Q: What does r2SCAN on HSE06 geometries give for the tantalum–hydrogen complex (Ta_Zr–Hᵢ) in monoclinic ZrO₂ [P2₁/c] (charge -1, spin 1/2, about C1 symmetry, nucleus: O with 2 Zr at 2.03 to 2.16 Å and 1 Ta at 2.07 Å, 2.07 Å from the atom with the most spin) (remark: in a test radical the isotropic part was over 25% off the all-electron value)?
A: The isotropic ¹⁷O hyperfine coupling a is 2.32 MHz and the axial ¹⁷O hyperfine coupling b (A∥ = a + 2b) is -1.76 MHz.

Q: What does HSE06 give for La on Hf's site next to Mg on Hf's site in HfZrO4 [Pc] (polar orthorhombic phase, Hf and Zr in alternate (001) planes, charge 0, spin 1/2, about C1 symmetry, nucleus: O with 2 Zr at 2.03 to 2.04 Å and 1 La at 2.36 Å, 2.61 Å from the atom with the most spin) (remark: a lower, rearranged state exists)?
A: The isotropic ¹⁷O hyperfine coupling a is -6.06 MHz, the axial ¹⁷O hyperfine coupling b (A∥ = a + 2b) is -5.23 MHz, the quadrupole coupling eQVzz/h of ¹⁷O is 0.99 MHz, the field-gradient asymmetry η is 0.30, the net spin on the atom (in its Voronoi cell) is 0.029 electrons and the net s spin on the atom (in its PAW sphere) is 0.001 electrons.